compound & space group & case & method & remark & result \\
\hline
ordered Mg$_{0.2}$Cd$_{0.8}$Te & No. 119 & - & the study of doping limits (r2SCAN+rVV10, against HSE06's band edges) & - & n-type Fermi-level pinning position below the conduction band edge -0.13 eV; p-type doping limit relative to the valence band maximum -0.02 eV; larger of the n-type and p-type doping limits -0.02 eV \\
BaCaMoO$_{6}$Sr & No. 216 & gap: HSE06 & the Bethe-Salpeter equation (on r2SCAN's bands) & - & BSE binding energy of the lowest singlet exciton 1.029 eV; energy of the first bright exciton relative to the lowest singlet exciton 584 meV; energy spacing from the lowest singlet exciton (S$_{1}$) to the first nondark one 584 meV; total oscillator strength f$_{tot}$ of the first bright exciton 1.35 per nm³; first bright exciton's oscillator strength in its most strongly absorbed polarisation 1.3 per nm³; singlet–triplet exchange splitting of the lowest exciton 326.9 meV \\
(0001) SbTe surface & No. 164 & - & r2SCAN+rVV10 & - & surface formation energy 0.17 J/m² \\
bismuth nickelate (BiNiO$_{3}$) & No. 14 & (010) slab & RPBE & - & adsorption energy of atomic hydrogen at the GGA-RPBE level -1.53 eV; adsorption energy of CH$_{3}$ calculated with the RPBE functional -0.21 eV; H adsorption energy minus CH$_{3}$ adsorption energy (RPBE) -1.32 eV \\
bismuth oxyselenide (Bi$_{2}$O$_{2}$Se) & No. 139 & - & HSE06 & - & computed energy band gap 1.09 eV \\
Ba$_{2}$O$_{6}$SrTe & No. 12 & - & HSE06 & - & computed energy band gap 5.27 eV \\
PbLa2Br2 & P-3m1 & - & HSE06 & - & computed minimum direct energy gap 0.82 eV \\
NdGaTe2 & P21/m & - & r²SCAN & no self-trapped carrier was found & self-trapped hole (STH) binding energy 0.00 eV \\
OZr$_{3}$ & No. 155 & - & LDA & - & shear modulus 68 GPa; modulus of elasticity 178 GPa \\
(10$\bar{1}$4) GaNd$_{2}$Te surface & No. 166 & - & r²SCAN & - & surface formation energy 0.69 J/m² \\
ScW2 & Fd-3m & (311) surface & r²SCAN & - & workfunction 3.80 eV \\
(132) Co$_{5}$Fe$_{6}$Mn surface & No. 65 & - & r²SCAN & - & workfunction 4.83 eV \\
Ba$_{3}$Ca$_{2}$N$_{6}$Si$_{2}$ & No. 15 & - & r²SCAN & - & formation energy -1.23 eV/atom \\
(10$\bar{1}$) Au$_{6}$InMg$_{3}$ surface & No. 11 & - & PBEsol & - & surface formation energy 0.92 J/m² \\
CuIr$_{2}$Sc$_{3}$ & No. 164 & - & r²SCAN & - & shear modulus 56 GPa; modulus of elasticity 149 GPa \\
(101) Te$_{3}$Tl$_{2}$Zr surface & No. 11 & - & r2SCAN+rVV10 & perhaps lowered by a distortion & surface formation energy 0.36 J/m² \\